Simulation summary

PET-MAD, by classical dynamics run on Hf3N4 [C2/m], temperature: 1600 finished: mean linear thermal expansion coefficient from 300 to 1600 K by molecular dynamics with a universal interatomic potential = 7.5 ppm/°C
RPBE run on Mo7Se8(10-11) slab [P31, #144] finished: RPBE adsorption energy of N = -1.01 eV
r²SCAN run on FeNi5Ge3 [P63/mcm] finished: cell volume per atom = 11.7 Å³ per atom
r²SCAN run on LuAu3O6 [C2/m, #12] finished: magnetic moment per atom = 0.00 μB per atom
r²SCAN+rVV10 run on Sr6Yb2As2Te5 [R-3m, #166] finished: cell volume per atom = 34.5 Å³ per atom
HSE run on Cd23PtSe24 [P-1, #2] finished: calculated direct band gap = 1.12 eV, mass density = 6.56 g cm⁻³, formation energy with respect to competing phases = 147 meV atom⁻¹
an optimally tuned hybrid with spin-orbit coupling run on Ge2SeS3 [P42/nmc] finished: calculated Eg = 2.75 eV
band alignment in G0W0 (on r²SCAN's bands) run on Nb2Mo3O14 [Imm2], (010) surface (remark: the crystal distorts in a learned potential) finished: IP (G0W0) = 9.54 eV, one-shot GW electron affinity at the most stable facet = 6.81 eV
r²SCAN with independent particles and HSE06's gap run on Be4WN4 [P3m1, #156], gap: HSE06, wavelength: 589, thickness: 500 finished: α at λ = 589 nm = 1.29 per μm, photovoltaic efficiency limit for an absorber thickness of 500 nm = 11.5 %, IPA optical dielectric constant = 7.04
r²SCAN run on CaAl2SiO6 [C2, #5] finished: cell volume per atom = 10.5 Å³ per atom
r²SCAN+U run on manganese(II) arsenate (Mn3(AsO4)2) [P21/c, #14] finished: E_form = -1.82 eV/atom [lab value: Mn3(AsO4)2 (phase not stated): formation enthalpy = -2366.3 kJ/mol (single crystal, 298.15 K)]
r²SCAN run on Ti9Ni7Ge8 [Pm, #6] (remark: the magnetic order is undecided) finished: magnetic moment per atom = 0.00 μB per atom